Formula & Symmetry & Method & Result \\
\hline
FrNbCl₆ & C2/c, monoclinic & r2SCAN+rVV10 & m* of holes at 19° from the normal to (001) 5.7 m0; b-axis hole mass m_h,b 12 m0; valence-band hole effective mass at an angle of 19° to a 13 m0 \\
BaTaN₂ & Cmce, orthorhombic & DFT-r2SCAN & effective mass of holes in the c direction 0.41 m0; b-axis hole mass m_h,b 0.53 m0; a-axis hole effective mass 1.4 m0 \\
PuBr₃Cl & Imma, orthorhombic & r2SCAN+rVV10 & b-axis hole mass m_h,b 3.5 m0; effective mass of holes in the c direction 7.0 m0; a-axis hole effective mass 11 m0 \\
BaCmSi₄N₇ & P6₃mc, hexagonal & DFT-r2SCAN & ab-plane hole mass 1.3 m0 \\
SrMgF₄ & P2₁/c, monoclinic & DFT-r2SCAN & hole eff. mass (5° from c) 9.2 m0; hole effective mass at 5° from the a* axis 23 m0; b-axis hole mass m_h,b 27 m0 \\
C₂₄H₄₂As₂Br₂Pd & P-1, triclinic & r2SCAN+rVV10 & hole effective mass at 18° from the b axis 6.3 m0; m* of holes at 18° from the normal to (001) 12 m0 \\
TmAlCO & P6₃mc, hexagonal & DFT-r2SCAN & ab-plane hole mass 0.68 m0; effective mass of holes in the c direction 3.5 m0 \\
Pb₂UTeO₈ & P2₁/c, monoclinic & DFT-r2SCAN & hole effective mass along a direction 5° from [10−1] 0.95 m0; hole effective mass along a direction 13° from [101] 2.2 m0; b-axis hole mass m_h,b 2.4 m0 \\